Simulation summary

According to r²SCAN, C at an interstitial site in m-HfO$_{2}$ (overall spin moment 1 μB when the defect charge is -3, 0 μB when it is -4, metastable arrangement when it is -3) (remark: one charge is never the lowest (negative U); the same atoms are lower as another defect; such values missed their lab check) has a relaxation energy in charge state -3, from the equilibrium geometry of charge state -4 of 1.14 eV, a Huang–Rhys factor on the q = -3 potential energy surface, starting from the q = -4 structure of 43, an effective phonon energy ħΩ in charge state -3, along the -3/-4 configuration coordinate of 22 meV, a relaxation energy in charge state -4, from the equilibrium geometry of charge state -3 of 1.27 eV, a Huang–Rhys factor on the q = -4 potential energy surface, starting from the q = -3 structure of 45 and an effective phonon energy ħΩ in charge state -4, along the -3/-4 configuration coordinate of 24 meV.